Simulation summary

(0001) surface of β-Si3N4 covered with NH2 (6.0 nm⁻²) and NH (6.0 nm⁻²), reaction Si-N-H* + AlMe3 → Si-N-AlMe2* + CH4 (next cycle's ligand exchange; following N-H* + SiCl4 → N-SiCl3* + HCl and then N-SiCl3* + NH3 → N-SiCl2(NH2)* + HCl and then N-SiCl2(NH2)* + NH3 → N-SiCl(NH2)2* + HCl and then N-SiCl(NH2)2* + NH3 → N-Si(NH2)3* + HCl; the grafted Si is bonded to one NH of the surface), 1.50 nm² cell
functional: HSE06-D3(BJ)//r2SCAN+rVV10 with a CCSD(T) cluster correction
remark: r2SCAN+rVV10 missed its lab check on barriers
activation barrier (from the adsorbed state): 1.41 eV
transition-state energy (relative to the separated reactants): -0.20 eV
reverse barrier (from the adsorbed products): 2.07 eV

GaAs(110) clean surface, reaction Al(CH3)3(g) → Al(CH3)2* + CH3* (dissociative adsorption; Al(CH3)2 goes to the Ga atom and CH3 to the As atom) at two top atoms that face each other across a trough (bare Ga and bare As), 1.35 nm² cell
functional: rev-vdW-DF2//r2SCAN+rVV10
remark: r2SCAN+rVV10 missed its lab check on barriers
activation barrier (from the adsorbed state): 2.00 eV
transition-state energy (relative to the separated reactants): 1.06 eV
reverse barrier: 0.97 eV

SiO2(101) (α-cristobalite, 4.9 single silanols/nm²), reaction O-GaMe2* + AcOH → O-GaMe(OAc)* + CH4 (co-reactant's ligand exchange; following O-H* + GaMe3 → O-GaMe2* + CH4; the grafted Ga is bonded to one O and one OH of the surface), 1.63 nm² cell
functional: RPBE//r2SCAN+rVV10
remark: r2SCAN+rVV10 missed its lab check on barriers
activation barrier (from the adsorbed state): 0.80 eV
transition-state energy (relative to the separated reactants): 0.38 eV
reverse barrier (from the adsorbed products): 1.02 eV

clean InP(110) surface, etch step CH2F2(g) → CH2F (on 1 P) + F (on 1 In) (CH2F2 breaking its C-F bond), 1.47 nm² cell
functional: HSE06-D3(BJ)//r2SCAN+rVV10
remark: not checked against measurements
activation barrier (from the adsorbed state): 1.07 eV
transition-state energy (relative to the separated reactants): 0.71 eV
reverse barrier: 1.73 eV
overall barrier (largest rise from any state to a later one): 1.07 eV

adsorbate-free 4H-SiC(11-20), etch step Cl2(g) → 2 Cl (each on 1 Si) (Cl2 breaking its Cl-Cl bond), 1.07 nm² cell
functional: HSE06-D3(BJ)//r2SCAN+rVV10
remark: not checked against measurements; a spin crossing wasn't calculated; the path was followed in a higher electronic state; the saddle may be that of another motion
activation barrier (from the adsorbed state): 0.06 eV
transition-state energy (relative to the separated reactants): -0.54 eV
reverse barrier: 3.73 eV

otherwise H-covered Si(110), reaction AsH2* + H* → AsH* + H2(g) (elimination from an adsorbed fragment; the group's H leaves with the other site's H) at two bonded surface atoms (Ge-AsH2 and Ge-H), 1.25 nm² cell
functional: rev-vdW-DF2//r2SCAN+rVV10
remark: not checked against measurements; its electronic state is in doubt
activation barrier: 1.56 eV
overall barrier (largest rise from any state to a later one, desorption included): 1.70 eV

Si(100)-(2×1):Cl with one Cl per dimer atom, etch step (*O)2(*SiCl)SiCl + Cl2(g) → (*O)2SiCl2 + *SiCl2 (Cl2 breaking the Si-Si dimer bond; O inserted in two of its back bonds), 1.18 nm² cell
functional: RPBE//r2SCAN+rVV10
remark: r2SCAN+rVV10 missed its lab check on barriers; a lower path may exist
activation barrier (from the adsorbed state): 1.30 eV
transition-state energy (relative to the separated reactants): 1.39 eV
reverse barrier: 2.64 eV
overall barrier (largest rise from any state to a later one): 1.39 eV

GaN(10-10) clean surface, reaction N2H4(g) → NH2* + NH2* (dissociative adsorption; NH2 goes to the Ga atom and NH2 to the N atom) at two top atoms that face each other across a trough (bare Ga and bare N), 1.32 nm² cell
functional: rev-vdW-DF2//r2SCAN+rVV10
remark: r2SCAN+rVV10 missed its lab check on barriers
activation barrier (from the adsorbed state): 2.33 eV
transition-state energy (relative to the separated reactants): 0.32 eV
reverse barrier: 1.88 eV

otherwise H-covered Ge(001)-2×1, reaction Br* + H* → HBr(g) (recombinative desorption) at the two atoms of one dimer (Ge-Br and Sn-H), 2.56 nm² cell
functional: HSE06-D3(BJ)//r2SCAN+rVV10 with a ωB97M-V cluster correction
remark: r2SCAN+rVV10 missed its lab check on barriers; no saddle was found
activation barrier: 2.01 eV

Ge(100)-(2×1):Br with one Br per dimer atom, etch step (*Ge)2GeBr2 + HBr(g) → (*Ge)GeBr3 + *GeH (HBr breaking the Ge-Ge back bond; once the site has reacted with 1 HBr), 1.28 nm² cell
functional: r2SCAN+rVV10
remark: this method missed its lab check on barriers; a higher saddle may lie on the way; includes the strain of a crowded layer
activation barrier (from the adsorbed state): 1.57 eV
transition-state energy (relative to the separated reactants): 1.33 eV
reverse barrier: 1.48 eV
overall barrier (largest rise from any state to a later one): 1.57 eV

α-Al2O3(0001) bearing 15.3 bridging OH per nm² (hydroxylated), reaction OH* + H2O2 → OOH* + H2O (surface group's replacement), 1.37 nm² cell
functional: r2SCAN+rVV10
remark: not checked against measurements; a lower path may exist; the product isn't quite the equation's
activation barrier (from the adsorbed state): 2.88 eV
transition-state energy (relative to the separated reactants): 2.05 eV
reverse barrier (from the adsorbed products): 0.84 eV

hydroxylated bixbyite In2O3(111) with 3.4×10¹⁴ cm⁻² bridging OH groups, reaction O-H* + SnCl4 → O-SnCl3* + HCl (first ligand exchange), 1.78 nm² cell
functional: RPBE//r2SCAN+rVV10
remark: r2SCAN+rVV10 missed its lab check on barriers; a lower path may exist
activation barrier (from the adsorbed state): 1.15 eV
transition-state energy (relative to the separated reactants): 0.97 eV
reverse barrier (from the adsorbed products): 0.42 eV
overall barrier (largest rise from any state to a later one, desorption included): 1.15 eV

clean Co(0001), etch step CH3Cl(g) → CH3 (on 3 Co) + Cl (on 3 Co) (CH3Cl breaking its C-Cl bond), 0.84 nm² cell
functional: r2SCAN+rVV10
remark: not checked against measurements; a higher saddle may lie on the way; the saddle covers only a later part of the step; the saddle may be that of another motion
activation barrier (from the start of the path): 0.29 eV
transition-state energy (relative to the separated reactants): -2.24 eV

bare monoclinic ZrO2(-111), ligand transfer O* + PCl3 → O-PCl2* + Cl*, which hands Cl to a top Zr atom (originally bonded to 6 O), 1.33 nm² cell
functional: rev-vdW-DF2//r2SCAN+rVV10
remark: not checked against measurements; a higher saddle may lie on the way; a lower path may exist; other bonds change too; the saddle may be that of another motion
activation barrier (from an intermediate): 1.16 eV
transition-state energy (relative to the separated reactants): 0.26 eV
reverse barrier (from an intermediate): 2.92 eV
overall barrier (largest rise from any state to a later one): 1.16 eV

bare anatase TiO2(001), etch step *TiCl3 + HCl(g) → *TiCl3-Cl + H (on 1 Cl) (HCl splitting its H-Cl bond; once the site has reacted with 3 HCl), 1.28 nm² cell
functional: ωB97M-V//r2SCAN+rVV10
remark: not checked against measurements; a barrierless path may exist; a higher saddle may lie on the way; the saddle covers only a later part of the step; the surface is metastable, as it has a lower form
activation barrier (from the adsorbed state): 0.18 eV
transition-state energy (relative to the separated reactants): -0.29 eV
overall barrier (largest rise from any state to a later one): 0.18 eV

TiN(100) clean surface, reaction WF5* → WF4* + F* (further dissociation; following WF6 → WF5* + F*; the grafted W is bonded to one N of the surface), 1.16 nm² cell
functional: RPBE//r2SCAN+rVV10
remark: not checked against measurements; its electronic state is in doubt
activation barrier: 1.29 eV
reverse barrier: 0.88 eV

Hf2Si2O5N2 in non-crystalline form, reaction Hf-O + NH3 → Hf-NH2 + H-O of one molecule with one Hf-O bond, at one 2.03 Å bond picked as typical, with the attacked Hf bonded to 5 O and 1 N, and the leaving O to 1 Si and 2 Hf at angles of 84° and 131° to the bond
functional: r2SCAN on r2SCAN+rVV10 geometries
remark: barely checked against measurements; a learned potential made the glass; other bonds change too; probably about 0.2 eV too low, to judge by coupled cluster on molecules; the search is unsure in glasses with a metal; includes the molecule's move from another atom, where it may react more easily; the attacked bond doesn't fully break
activation barrier (from the molecule's lowest state beside the bond): 1.72 eV

otherwise H-terminated diamond (111) surface, reaction PH3(g) → PH2* + H* (dissociative adsorption) at two neighbouring top atoms (bare C and bare C), 0.88 nm² cell
functional: ωB97M-V//r2SCAN+rVV10
remark: r2SCAN+rVV10 missed its lab check on barriers; a spin crossing wasn't calculated; its electronic state is in doubt
activation barrier (from the adsorbed state): 0.14 eV
reverse barrier: 3.66 eV
overall barrier (largest rise from any state to a later one): 0.14 eV

amorphous GeO2, reaction Ge-O + NH3 → Ge-NH2 + H-O of one molecule with one Ge-O bond, at one 1.76 Å bond picked as typical, with the attacked Ge bonded to O at 1.74, O at 1.75, O at 1.76 and O at 1.77 Å, and the leaving O to 2 Ge at an angle of 126° to the bond
functional: PBE0-D3(BJ) on r2SCAN+rVV10 geometries
remark: barely checked against measurements; a learned potential made the glass; other bonds change too; probably about 0.2 eV too low, to judge by coupled cluster on molecules; the highest of 2 saddles; includes the molecule's move from another atom, where it may react more easily; the attacked bond doesn't fully break; a higher saddle may lie on the way
activation barrier (from the molecule's lowest state beside the bond): 1.84 eV

α-AlF3(01-12) carrying one AlF3 adspecies, ligand transfer F* + SOCl2 → Cl* + SOFCl, which hands Cl to the added Al atom (originally bonded to 5 F), 1.92 nm² cell
functional: rev-vdW-DF2//r2SCAN+rVV10
remark: r2SCAN+rVV10 missed its lab check on barriers; a lower path may exist; the barrier may be largely the molecule's release from another site
activation barrier (from the adsorbed state): 2.52 eV
transition-state energy (relative to the separated reactants): 1.28 eV
reverse barrier (from the adsorbed products): 1.93 eV

hydroxylated rutile SnO2(110) with 4.7 terminal OH and 4.7 bridging OH per nm², reaction OH* + phenol → OPh* + H2O (surface group's replacement), 1.29 nm² cell
functional: HSE06-D3(BJ)//r2SCAN+rVV10
remark: not checked against measurements; sensitive to the slab's thickness
activation barrier (from the adsorbed state): 1.31 eV
transition-state energy (relative to the separated reactants): 0.38 eV
reverse barrier (from the adsorbed products): 1.16 eV
overall barrier (largest rise from any state to a later one, desorption included): 1.31 eV

hydroxylated monoclinic HfO2(-111), with 2.3 terminal OH and 2.3 bridging OH per nm², reaction O-H* + SnBr4 → O-SnBr3* + HBr (first ligand exchange), 1.31 nm² cell
functional: RPBE//r2SCAN+rVV10
remark: r2SCAN+rVV10 missed its lab check on barriers; a lower path may exist
activation barrier (largest rise from a minimum to a saddle): 1.36 eV
transition-state energy (relative to the separated reactants): 1.44 eV
reverse barrier (from an intermediate): 0.89 eV
overall barrier (largest rise from any state to a later one, desorption included): 1.44 eV

SrTiO3 in non-crystalline form, reaction Sr-O + H2 → Sr-H + H-O of one molecule with one Sr-O bond, at one 2.54 Å bond picked for a low transition state, with the attacked Sr bonded to 7 O, and the leaving O to 1 Ti and 3 Sr at angles of 100°, 104° and 146° to the bond
functional: PBE0-D3(BJ) on r2SCAN+rVV10 geometries
remark: barely checked against measurements; a learned potential made the glass; other bonds change too; probably about 0.2 eV too low, to judge by coupled cluster on molecules; the search is unsure in glasses with a metal; reducing the cations instead may be far more favourable; includes the molecule's move from another atom, where it may react more easily; the attacked bond doesn't fully break
activation barrier (from the molecule's lowest state beside the bond): 0.22 eV

hydroxylated h-La2O3(0001) with 10.0 OH/nm², reaction O-H* + Ta(NMe2)5 → O-Ta(NMe2)4* + HNMe2 (first ligand exchange), 1.20 nm² cell
functional: HSE06-D3(BJ)//r2SCAN+rVV10
remark: r2SCAN+rVV10 missed its lab check on barriers
activation barrier (from the adsorbed state): 0.25 eV
transition-state energy (relative to the separated reactants): -1.30 eV
reverse barrier (from the adsorbed products): 0.96 eV
overall barrier (largest rise from any state to a later one, desorption included): 0.25 eV

amorphous ZrF4 (a-ZrF4), ligand transfer F* + TiCl4 → Cl* + TiFCl3, which hands Cl to a top Zr atom (originally bonded to 6 F), 1.39 nm² cell
functional: ωB97M-V//r2SCAN+rVV10
remark: r2SCAN+rVV10 missed its lab check on barriers; a higher saddle may lie on the way; one site of one small amorphous model
activation barrier (from the adsorbed state): 0.00 eV
transition-state energy (relative to the separated reactants): -0.54 eV
reverse barrier (from the adsorbed products): 0.07 eV
overall barrier (largest rise from any state to a later one, desorption included): 0.65 eV

AlSb(110) clean surface, reaction PH2C(CH3)3(g) → PHC(CH3)3* + H* (dissociative adsorption; PHC(CH3)3 goes to the Al atom and H to the Sb atom) at two bonded surface atoms (bare Al and bare Sb), 1.61 nm² cell
functional: HSE06-D3(BJ)//r2SCAN+rVV10
remark: r2SCAN+rVV10 missed its lab check on barriers
activation barrier (from the adsorbed state): 1.63 eV
transition-state energy (relative to the separated reactants): 0.02 eV
reverse barrier: 0.64 eV

H-terminated AlN(0001) apart from the reaction site, reaction GaCl(g) + NH2* → NH(GaHCl)* (insertion in a surface bond) at a surface Al atom, H on three top atoms in four, a neighbouring Al bears H, 1.00 nm² cell
functional: RPBE//r2SCAN+rVV10
remark: not checked against measurements; a lower path may exist; the surface rearranged as it relaxed
activation barrier (from the adsorbed state): 2.51 eV
transition-state energy (relative to the separated reactants): 1.17 eV